Simulation summary

* gas-phase oxidative addition NbCp(CO)3 + H2O → NbHCp(OH)(CO)3: PBE0-D3(BJ)//ωB97X-D3(BJ) (remark: the same calculation in ωB97M-V missed its lab check on activation energies) enthalpy barrier at 298 K with respect to the free reactants on the singlet potential energy surface 26.3 kJ mol⁻¹
* amorphous HfO2 on amorphous In3GaZn2O8, Ga atom (bonded to 3 O at 1.85 to 1.97 Å and 1 Zn at 2.48 Å; 1.4 Å from the defect's centre; 1.1 Å into the amorphous In3GaZn2O8 from the interface) at an O vacancy (charge 0; 0.5 Å into the amorphous In3GaZn2O8 from the interface) in a stack: HSE06 ΔSCF (remark: atoms' shifts narrowly missed their lab check; one small model of the interface) Ga 2p core-level shift relative to the same atom in the defect-free structure -0.29 eV
* B4 ZnO, interstitial hydrogen paired with substitutional fluorine on the oxygen site, total magnetic moment 1 μB for q = +1 and 0 μB for q = 0: r2SCAN (remark: one charge is never the lowest (negative U); the pair isn't bound at some charges; from an extrapolated curve; such values missed their lab check) ΔE_rel at q = +1, initial geometry q = 0 0.71 eV
* PtAl2 (Fm-3m), fluorite structure, [111] tension at a constant hydrostatic pressure of 8 GPa, other stress components relaxed, stress and strain relative to the hydrostatic state: r2SCAN (remark: past the first instability in r2SCAN) transverse strain ε_⊥ orthogonal to [1-10] and the load under an applied tensile strain of 22.5% -7.8 %, transverse strain ε_⊥ orthogonal to [1-10] and the load under an applied tensile strain of 25% -8.3 %, transverse strain ε_⊥ orthogonal to [1-10] and the load under an applied tensile strain of 27.5% -8.8 %, transverse strain ε_⊥ orthogonal to [1-10] and the load under an applied tensile strain of 30% -9.3 %, transverse strain ε_⊥ orthogonal to [1-10] and the load under an applied tensile strain of 32.5% -9.7 %, transverse strain ε_⊥ orthogonal to [1-10] and the load under an applied tensile strain of 35% -10.2 %
* splitting of CH2NH* into CH2* and NH* on the Ni2Al3(10-11) surface with aluminum as the outermost layer: RPBE//rev-vdW-DF2 energy barrier for the surface reaction from the adsorbed initial state 1.45 eV, transition-state energy referenced to the vapour-phase reactant -0.58 eV
* amorphous oxide with a metal composition of In:Ga:Zn = 1:1:2, O atom (bonded to 2 In, 1 Ga and 1 Zn at 1.88 to 2.61 Å), undefected host, quenched structure no. 8: LAK on r2SCAN geometries (remark: such values missed their lab check; a learned potential made the glass) oxygen-17 quadrupolar coupling C_Q 2.88 MHz
* inverse spinel Zn2SnO4 (P4_122), substitutional barium on the tin site: HSE06 (remark: the host's gap may be too narrow) charge-state transition level (+/−) referenced to the VBM 1.31 eV, charge-state transition level (+/−) under the CBM 2.00 eV, charge-state transition level (−/2−) referenced to the VBM 1.70 eV, charge-state transition level (−/2−) under the CBM 1.61 eV
* a-GaZnO (Ga:Zn = 1:1), O atom (bonded to 2 Ga and 1 Zn; 3.07 Å from the defect) at interstitial H (charge -1; as H on metal; nearest metals Zn at 1.6 Å, Ga at 1.8 Å, Zn at 2.4 Å, Ga at 3.0 Å and Zn at 3.1 Å): r2SCAN (remark: not checked against measurements; a learned potential made the glass; usually not the lowest form at this charge; without the cell's charged background, about 0.2 eV higher per unit of positive charge; with the core hole its sign may differ) initial-state O 1s core-level binding energy shift relative to the O average in the defect-free film -0.60 eV, initial-state ΔBE(O 1s) vs. the same atom without the defect -0.14 eV